Calculated properties

formula, space group, case, functional, calculated band-gap energy [eV]
Al3GaPAs3, "Cm, no. 8", "(010) slab, 10.0 Å film", HSE06@PBE, 1.51